DFT results

MnNiP in P-62m, +2.4% biaxial strain in the (10-10) plane, other dimensions held | DFT-LDA | electronic DOS in a window of about ±0.2 eV centered on the Fermi energy: 0.680 states/eV per atom | DOS spin polarization near EF: -39.34 % | maximum atom-resolved spin moment: 2.701 μB
cubic HgPd2Sb in Fm-3m | DFT-LDA | electronic DOS in a window of about ±0.2 eV centered on the Fermi energy: 0.349 states/eV per atom
tetragonal CoLa2O4 in I4/mmm | DFT (PBE) | electronic DOS in a window of about ±0.2 eV centered on the Fermi energy: 0.340 states/eV per atom | DOS spin polarization near EF: -74.72 % | maximum atom-resolved spin moment: 1.910 μB; vs lab value: CoLa2O4 (phase not stated): ordered moment 2.9 μB (single crystal, for Co, same in both magnetic phases, not corrected for zero-point reduction, neutron diffraction)
L12 MnPt3 in Pm-3m, at 3 GPa | DFT-LDA | electronic DOS in a window of about ±0.2 eV centered on the Fermi energy: 0.901 states/eV per atom | ⟨vF⟩: 3.783 10⁵ m/s | DOS spin polarization near EF: 39.47 % | maximum atom-resolved spin moment: 3.423 μB; vs lab value: MnPt3 (Pm-3m) at ambient pressure: ordered moment 3.6 μB (for Mn)
trigonal Br6CuPbSn in P312, external pressure of 8 GPa | DFT (PBEsol) | electronic DOS in a window of about ±0.2 eV centered on the Fermi energy: 0.206 states/eV per atom
orthorhombic O6Pb2SbV in Amm2, under uniaxial strain of -1% in the [010] direction | DFT (PBEsol) | electronic DOS in a window of about ±0.2 eV centered on the Fermi energy: 0.285 states/eV per atom | DOS spin polarization near EF: 83.13 % | maximum atom-resolved spin moment: 1.385 μB | E(ε) − E(0): 0.862 meV/atom | uniaxial stress σ (positive in tension): -1.971 GPa
trigonal Cu2P2Zr in P-3m1, [0001] axis strained by +2.4%, remaining dimensions unchanged | DFT-LDA | electronic DOS in a window of about ±0.2 eV centered on the Fermi energy: 0.150 states/eV per atom | E(ε) − E(0): 6.567 meV/atom | uniaxial stress σ (positive in tension): 5.782 GPa
cubic AgAlCo in F-43m | r2SCAN meta-GGA (remark: not the ground state) | electronic DOS in a window of about ±0.2 eV centered on the Fermi energy: 0.950 states/eV per atom | ⟨vF⟩: 3.806 10⁵ m/s | DOS spin polarization near EF: -59.60 % | maximum atom-resolved spin moment: 1.973 μB
B2 GaRu in Pm-3m | DFT (PBE) | electronic DOS in a window of about ±0.2 eV centered on the Fermi energy: 0.893 states/eV per atom | ⟨vF⟩: 4.786 10⁵ m/s
cubic Al4BaHf in F-43m, +2% (111) biaxial strain | DFT (PBE) | electronic DOS in a window of about ±0.2 eV centered on the Fermi energy: 0.719 states/eV per atom | E(ε) − E(0): 5.477 meV/atom | half-trace of the in-plane stress tensor (compression negative): 2.031 GPa
SnReSTe3 in P3m1, at 2 GPa | DFT-LDA | electronic DOS in a window of about ±0.2 eV centered on the Fermi energy: 0.588 states/eV per atom
orthorhombic CoNiSi2 in Pmm2 | DFT (PBEsol) | electronic DOS in a window of about ±0.2 eV centered on the Fermi energy: 0.380 states/eV per atom | ⟨vF⟩: 3.881 10⁵ m/s | DOS spin polarization near EF: -21.55 % | maximum atom-resolved spin moment: 0.311 μB
Pb2BiTaO6 in P4/mmm | r2SCAN meta-GGA (remark: doubtful) | electronic DOS in a window of about ±0.2 eV centered on the Fermi energy: 0.157 states/eV per atom
monoclinic Ge3PbSn4 in Pm, [010], [001] shear strain component = +1.5% | LAK | electronic DOS in a window of about ±0.2 eV centered on the Fermi energy: 0.049 states/eV per atom
hexagonal CoMn in P-6m2, [0001] axis strained by +3%, remaining dimensions unchanged | DFT (PBEsol) | electronic DOS in a window of about ±0.2 eV centered on the Fermi energy: 1.391 states/eV per atom | ⟨vF⟩: 3.084 10⁵ m/s | E(ε) − E(0): 15.68 meV/atom | uniaxial stress σ (positive in tension): 16.21 GPa
WTiSSe3 in P3m1, -1.5% biaxial strain in the (0001) plane | PBE+D3(BJ) | electronic DOS in a window of about ±0.2 eV centered on the Fermi energy: 0.234 states/eV per atom | E(ε) − E(0): 6.093 meV/atom | half-trace of the in-plane stress tensor (compression negative): -3.103 GPa
cubic Co4TaW in F-43m, antiferromagnetic order between adjacent (001) planes | DFT (PBE) (remark: doubtful) | electronic DOS in a window of about ±0.2 eV centered on the Fermi energy: 1.715 states/eV per atom | maximum atom-resolved spin moment: 0.001 μB | DOS spin polarization near EF: -18.80 %
trigonal AsGa3Sb2 in P3m1, [1-100] axis strained by +3.6%, remaining dimensions unchanged | DFT-LDA | electronic DOS in a window of about ±0.2 eV centered on the Fermi energy: 0.034 states/eV per atom | E(ε) − E(0): 11.04 meV/atom | uniaxial stress σ (positive in tension): 3.693 GPa
hexagonal CLi6Se in P-6m2, external pressure of 12 GPa | PBE+D3(BJ) | electronic DOS in a window of about ±0.2 eV centered on the Fermi energy: 0.100 states/eV per atom
monoclinic Co2IrRh in Cm | DFT (PBEsol) | electronic DOS in a window of about ±0.2 eV centered on the Fermi energy: 1.439 states/eV per atom | ⟨vF⟩: 3.063 10⁵ m/s | DOS spin polarization near EF: -3.58 % | maximum atom-resolved spin moment: 1.183 μB
zinc-blende Sn0.5Ge0.5 | optB88-vdW | electronic DOS in a window of about ±0.2 eV centered on the Fermi energy: 0.046 states/eV per atom
double perovskite Ba2LiO6Os, +0.75% (111) biaxial strain | DFT (PBE) | electronic DOS in a window of about ±0.2 eV centered on the Fermi energy: 0.488 states/eV per atom | DOS spin polarization near EF: 37.62 % | maximum atom-resolved spin moment: 0.354 μB | E(ε) − E(0): 0.691 meV/atom | half-trace of the in-plane stress tensor (compression negative): 1.325 GPa
rock-salt HfN in Fm-3m | PBEsol+SOC | electronic DOS in a window of about ±0.2 eV centered on the Fermi energy: 0.308 states/eV per atom | ⟨vF⟩: 10.62 10⁵ m/s
HfNb3Si3Ge in Pm, +0.5% uniaxial strain along [010] | DFT (PBE) | electronic DOS in a window of about ±0.2 eV centered on the Fermi energy: 0.574 states/eV per atom | E(ε) − E(0): 0.207 meV/atom | uniaxial stress σ (positive in tension): 0.773 GPa
orthorhombic HgSe3Zn2 in Immm | DFT (PBEsol) | electronic DOS in a window of about ±0.2 eV centered on the Fermi energy: 0.372 states/eV per atom
cubic Sb in Fm-3m | DFT (PBE) | electronic DOS in a window of about ±0.2 eV centered on the Fermi energy: 0.719 states/eV per atom | ⟨vF⟩: 13.41 10⁵ m/s
trigonal CN4Ta2V3 in P3m1 | r2SCAN meta-GGA | electronic DOS in a window of about ±0.2 eV centered on the Fermi energy: 0.350 states/eV per atom
tetragonal RhTi in P4/nmm | DFT (PBEsol) | electronic DOS in a window of about ±0.2 eV centered on the Fermi energy: 1.162 states/eV per atom | ⟨vF⟩: 2.990 10⁵ m/s
monoclinic Cu2HfSc in Pm | r2SCAN meta-GGA | electronic DOS in a window of about ±0.2 eV centered on the Fermi energy: 0.540 states/eV per atom | ⟨vF⟩: 2.964 10⁵ m/s
trigonal CN2Ti2V in P-3m1 | DFT (PBE) (remark: doubtful) | electronic DOS in a window of about ±0.2 eV centered on the Fermi energy: 0.476 states/eV per atom | direction-averaged Drude plasma frequency: 4.747 eV | intraband plasma energy for polarisation parallel to the basal plane: 4.761 eV | ħω_p,c: 4.718 eV | ⟨ρλ⟩ (orientational average): 9.845 10⁻¹⁶ Ω m² | basal-plane ρλ: 9.267 10⁻¹⁶ Ω m²
rhombohedral C5MoTa3V in R3m | DFT (PBE) | electronic DOS in a window of about ±0.2 eV centered on the Fermi energy: 0.449 states/eV per atom
trigonal Ni2Pd in P-3m1 | DFT (PBE) | electronic DOS in a window of about ±0.2 eV centered on the Fermi energy: 1.763 states/eV per atom | ⟨vF⟩: 2.429 10⁵ m/s | DOS spin polarization near EF: -78.26 % | maximum atom-resolved spin moment: 0.765 μB